r²SCAN gives Mg4InSn (P4/mmm) a CIELAB lightness L* of 79, an a* (CIELAB colour) of -4, a CIE 1976 b* coordinate of -12 and a CIELAB chroma C* of 13.
r²SCAN predicts that Sr2Zn3InSn4 (P-4m2) has a CIELAB lightness L* of 80, an a* (CIELAB colour) of 1, a CIE 1976 b* coordinate of -3 and a CIELAB chroma C* of 3.
r²SCAN gives Y2Ag5Zn12 (R-3m) a CIELAB lightness L* of 80, an a* (CIELAB colour) of 5, a CIE 1976 b* coordinate of 2 and a CIELAB chroma C* of 5.
r²SCAN gives Y6RuZn5 (Cmmm) a CIELAB lightness L* of 75, an a* (CIELAB colour) of -1, a CIE 1976 b* coordinate of 1 and a CIELAB chroma C* of 2.
r²SCAN predicts that Hf2Pt3Au (P4mm) has a CIELAB lightness L* of 67, an a* (CIELAB colour) of -1, a CIE 1976 b* coordinate of -8 and a CIELAB chroma C* of 8.
r²SCAN gives NiPd3Te2 (Ibam) a CIELAB lightness L* of 73, an a* (CIELAB colour) of 7, a CIE 1976 b* coordinate of 6 and a CIELAB chroma C* of 9.
r²SCAN predicts that Ni2ZnIn (Fm-3m) has a CIELAB lightness L* of 73, an a* (CIELAB colour) of 4, a CIE 1976 b* coordinate of 24 and a CIELAB chroma C* of 25.
r²SCAN predicts that YAu2Ge (Cmcm) has a CIELAB lightness L* of 79, an a* (CIELAB colour) of -3, a CIE 1976 b* coordinate of 0.00 and a CIELAB chroma C* of 3.
r²SCAN predicts that MgNiGe2 (Cmcm) has a CIELAB lightness L* of 80, an a* (CIELAB colour) of 1, a CIE 1976 b* coordinate of 1 and a CIELAB chroma C* of 2.
r²SCAN predicts that Cr3AlC2 (P6_3/mmc) has a CIELAB lightness L* of 73, an a* (CIELAB colour) of 2, a CIE 1976 b* coordinate of 2 and a CIELAB chroma C* of 3.
r²SCAN predicts that TlRhPaS3 (Cmcm) has a CIELAB lightness L* of 62, an a* (CIELAB colour) of 2, a CIE 1976 b* coordinate of -1 and a CIELAB chroma C* of 2.
r²SCAN gives Li2Ca3N6 (Pmma) a CIELAB lightness L* of 75, an a* (CIELAB colour) of 1, a CIE 1976 b* coordinate of 18 and a CIELAB chroma C* of 18.
r²SCAN gives BaPtIn3 (P4/nmm) a CIELAB lightness L* of 82, an a* (CIELAB colour) of -3, a CIE 1976 b* coordinate of 9 and a CIELAB chroma C* of 10.
r²SCAN predicts that La2NiCu3Sn4 (P-4m2) has a CIELAB lightness L* of 77, an a* (CIELAB colour) of -1, a CIE 1976 b* coordinate of 6 and a CIELAB chroma C* of 6.
r²SCAN predicts that La3Ni4Sb4 (Immm) has a CIELAB lightness L* of 71, an a* (CIELAB colour) of 0.00, a CIE 1976 b* coordinate of 3 and a CIELAB chroma C* of 3.
r²SCAN predicts that ScPd8Ag2 (C2/m) has a CIELAB lightness L* of 82, an a* (CIELAB colour) of -1, a CIE 1976 b* coordinate of 3 and a CIELAB chroma C* of 3.